DFT results

r2SCAN meta-GGA predicts that a Zn atom (bonded to 4 O; 2.97 Å from the defect) at an O vacancy (charge +2; the missing O was bonded to 4 In; nearest metals In at 2.1 Å, In at 2.3 Å, In at 2.3 Å, In at 2.6 Å and Zn at 3.0 Å) in a-InZnO (In:Zn = 1:1) (remark: not checked against measurements; a learned potential made the glass; without the cell's charged background, about 0.2 eV higher per unit of positive charge; with the core hole its sign may differ) has an initial-state Zn 1s core-level binding energy shift relative to the Zn average in the defect-free film of -0.34 eV and an initial-state ΔBE(Zn 1s) vs. the same atom without the defect of -0.09 eV.
DFT (PBEsol) gives adsorbed atomic Cl on the (111) surface of Cu [Fm-3m] (unreconstructed, with the A step (close-packed, with a square microfacet), on the vicinal (557) surface with terraces 12.4 Å wide, one Cl per 7.6 Å of step) (remark: not checked against measurements) an E_terrace − E_step (total energies at the most stable site of each kind, positive if the step is preferred) of 0.31 eV, a change in step line energy upon Cl segregation from the terrace to the step edge of -40 meV/Å, a dilute-limit Boltzmann estimate of log10(best step site occupancy/best terrace site occupancy) at 25 °C of 5.2, a dilute-limit Boltzmann estimate of log10(best step site occupancy/best terrace site occupancy) at 200 °C of 3.3 and a dilute-limit Boltzmann estimate of log10(best step site occupancy/best terrace site occupancy) at 400 °C of 2.3.
scalar-relativistic Hartree-Fock gives an isolated pair of neutral N and Ir atoms (lowest electronic state found, relative to the separate atoms) (remark: not checked against measurements) an interaction energy ΔE_int at 0.5 Å of 814.2 eV, an interaction energy ΔE_int at 0.6 Å of 448.3 eV and an interaction energy ΔE_int at 0.7 Å of 248.4 eV.
scalar-relativistic PBE0 gives an isolated pair of neutral Li and I atoms (lowest electronic state found, spin-unrestricted) (remark: unlike r2SCAN's) a net unpaired electron count at an internuclear distance of 0.1 Å of 0.00.
HSE06 hybrid DFT gives Ta-site Na in ferroelectric LiTaO3 [#161] (remark: this charge state isn't settled) a minimum Na–O interatomic distance in charge state -2 of 2.17 Å, an off-center distance of the Na dopant, charge state -2 of 0.12 Å, a minimum Na–O interatomic distance in charge state -4 of 2.18 Å and an off-center distance of the Na dopant, charge state -4 of 0.13 Å.
PBE0-D3(BJ)//ωB97X-D3(BJ) predicts that gaseous AsFBr⁻ (singlet, anion of: bromofluoroarsenic) (remark: a ground state's spin is unsure) has an E(triplet) − E(singlet) of -0.01 eV.
LAK gives CaCdPb [#189] (r2SCAN structure) a Sharvin conductance per unit area through the (0001) plane of 0.0836 ×10¹⁵ S/m², a Sharvin conductance per unit area through the (10-10) plane of 0.105 ×10¹⁵ S/m², a Sharvin conductance per unit area through the (11-20) plane of 0.105 ×10¹⁵ S/m² and a Sharvin conductance per unit area through the (10-11) plane of 0.0982 ×10¹⁵ S/m².
PBE0-D3(BJ) gives the gas-phase reaction Sc(allyl)3 → Sc(allyl)2 + allyl (remark: not checked against measurements) a BDE_298 of 274.2 kJ mol⁻¹ and an entropy of reaction, ΔS_rxn (T = 298 K, P = 1 bar) of 176 J/(mol K).
LC-ωPBE-D3(BJ)/SMD//B3LYP-D4 with no outer waters and a literature proton hydration energy gives the reaction [Hg(OH)2(H2O)](aq) ⇌ [Hg(OH)3]⁻(aq) + H⁺(aq) (remark: the same calculation in ωB97M-V/SMD missed its lab check; the method's mean absolute error on like measurements is 4.1 log units) a −log K_a at 25 °C of 22.4.
r2SCAN+rVV10 on rescaled rev-vdW-DF2 geometries gives C substituting for one Ru atom 2.3 Å beneath the stepped Ru(10-15) surface (C relaxes off the site) (remark: the same calculation in rev-vdW-DF2 missed its lab check on pure metals) a formation energy of substitutional C at the Ru site with respect to CH4(g) − 2 H2(g) and Ru(s) of 3.06 eV and a solute segregation energy (zero at the corresponding site 3.9 Å deep, negative where this site is more stable) of -1.44 eV.
r2SCAN+rVV10 gives polar orthorhombic (Pca21) ZrO2 with Mg on 3.12% of the cation sites and compensating vacancies on 1.56% of the O sites (clamped to the polar phase's (001) plane at +2% biaxial strain, in its own lowest orientation, one quasi-random Zr31MgO63 cell) (remark: not checked against measurements) a total energy difference with respect to the Pca2_1 ferroelectric film of -13.5 meV per formula unit.
HSE06 ΔSCF on r2SCAN+rVV10 geometries gives a C atom (in C2HF3O2; bonded to 3 F and C) of reacted CF3COOH (turned into C3H4F3O2 (with CH3 from the slab, on Si)) on trimethylsilylated α-cristobalite SiO2(101) (2.4 OSiMe3/nm², 2.4 OH/nm²) (coverage 0.61 per nm²) (remark: its lab check passed, but had no case like this; one of several forms of this termination; other products may be lower) a C 1s binding energy (referenced to the vacuum level of the adsorbate-free surface, calibrated to one measured line) of 297.34 eV.